Within WC, Na (sodium) (space group No. 194) (remark: doubtful: it includes the strain energy of another functional's geometry) is found to have a structural energy difference ΔE relative to the bcc phase of 0.08 meV per atom.